DFT results

A calcium substitutional on tin (Ca(Sn)) in rutile SnO2 (P4_2/mnm) (charge +1, spin 3/2, about Cs symmetry, nucleus: Sn with 6 O at 2.00 to 2.11 Å, 2.09 Å from the atom with the most spin) was studied in HSE06 (remark: the ground state is unsure; the isotropic part lacks core polarization), where its tin-119 hyperfine tensor eigenvalue with the smallest absolute value equals 112 MHz, its principal ¹¹⁹Sn hyperfine coupling constant of intermediate magnitude equals 113 MHz and its largest-magnitude ¹¹⁹Sn A-tensor principal component equals 114 MHz.